First-principles data

At the GGA-PBEsol level, Ag7Al in Fmmm, No. 69 (remark: without LO-TO splitting) shows a highest-frequency Γ mode without LO–TO splitting of 206 cm-1.

At the GGA-PBEsol level, ordered NbGa0.75Al0.25 in Pmm2, No. 25 (remark: without LO-TO splitting) shows a highest-frequency Γ mode without LO–TO splitting of 421 cm-1.

At the PET-OMat-S (machine-learned potential) level, Y3Rh2PtIn3 in P-62m, No. 189 (remark: without LO-TO splitting) shows a highest-frequency Γ mode without LO–TO splitting of 177 cm-1.

Measurements on unstrained As (R-3m) find a highest zone-centre phonon of 257 cm⁻¹ (A1g mode, crystalline As, Raman spectroscopy). At the r²SCAN+D3(BJ) level, α-arsenic (+2% [1-100] uniaxial strain) (remark: without LO-TO splitting) shows a highest-frequency Γ mode without LO–TO splitting of 258 cm-1.

According to GGA-PBEsol, a sheet of TaSSe (uniaxially strained by +3% along a shortest lattice vector) (remark: without LO-TO splitting) has a highest-frequency Γ mode without LO–TO splitting of 359 cm-1.

According to PET-OMat-S+D3(BJ) (machine-learned potential), RbLiSe in P4/nmm, No. 129 (remark: without LO-TO splitting) has a highest-frequency Γ mode without LO–TO splitting of 358 cm-1.

At the GGA-PBEsol level, Pt2NiCo3 in C2/m, No. 12 (remark: without LO-TO splitting) shows a highest-frequency Γ mode without LO–TO splitting of 282 cm-1.

At the PET-OMat-S (machine-learned potential) level, Os4Pd5 in I4/mmm, No. 139 (remark: without LO-TO splitting) shows a highest-frequency Γ mode without LO–TO splitting of 221 cm-1.

At the PET-OMat-S (machine-learned potential) level, Fe2SiGe in P21 (remark: without LO-TO splitting) shows a highest-frequency Γ mode without LO–TO splitting of 428 cm-1.

At the MACE-MPA-0 (machine-learned potential) level, Mg3Be2Se2Te3 in Imm2, No. 44 (remark: without LO-TO splitting) shows a highest-frequency Γ mode without LO–TO splitting of 458 cm-1.

According to BEEF-vdW, ordered Zr0.75Ti0.25Se2 in Cmmm, No. 65 (remark: without LO-TO splitting) has a highest-frequency Γ mode without LO–TO splitting of 249 cm-1.

At the PET-OMat-S (machine-learned potential) level, BaMgAgGa2 in F222, No. 22 (remark: without LO-TO splitting) shows a highest-frequency Γ mode without LO–TO splitting of 220 cm-1.

According to MACE-MPA-0 (machine-learned potential), Sc8VCu2 in C2/m (remark: without LO-TO splitting) has a highest-frequency Γ mode without LO–TO splitting of 223 cm-1.

According to PET-OMat-S (machine-learned potential), CsRbIrCl4Br2 in I-4m2, No. 119 (remark: without LO-TO splitting) has a highest-frequency Γ mode without LO–TO splitting of 310 cm-1.

At the GGA-PBEsol level, CsGeO6Br in P312, No. 149 (remark: without LO-TO splitting) shows a highest-frequency Γ mode without LO–TO splitting of 675 cm-1.

At the Stillinger-Weber (force field) level, Cd3Zn2SSe4 in R3m, No. 160 (remark: without LO-TO splitting) shows a highest-frequency Γ mode without LO–TO splitting of 369 cm-1.

According to EAM (force field), WTa5Ag2 in P-4m2, No. 115 (remark: without LO-TO splitting) has a highest-frequency Γ mode without LO–TO splitting of 214 cm-1.

According to GGA-PBEsol, In2AlP2As in Cm, No. 8 (remark: without LO-TO splitting) has a highest-frequency Γ mode without LO–TO splitting of 413 cm-1.

At the MACE-MPA-0+D3(BJ) (machine-learned potential) level, CClAs in I4mm, No. 107 (remark: without LO-TO splitting) shows a highest-frequency Γ mode without LO–TO splitting of 1240 cm-1.

At the GGA-PBEsol level, WMoIrRh in Pmmm (remark: without LO-TO splitting) shows a highest-frequency Γ mode without LO–TO splitting of 213 cm-1.

At the GGA-PBEsol level, VZnCd2Sn3 in C2/m (remark: not the ground state; without LO-TO splitting) shows a highest-frequency Γ mode without LO–TO splitting of 205 cm-1.

According to EAM (force field), Ag2Ni5 in I4/mmm, No. 139 (remark: without LO-TO splitting) has a highest-frequency Γ mode without LO–TO splitting of 281 cm-1.

According to r²SCAN+D3(BJ), C6H2Br2N2O in P212121 (at 3 GPa) (remark: without LO-TO splitting) has a highest-frequency Γ mode without LO–TO splitting of 3237 cm-1.

At the MACE-MPA-0 (machine-learned potential) level, CrNb4 in I4/m (remark: without LO-TO splitting) shows a highest-frequency Γ mode without LO–TO splitting of 220 cm-1.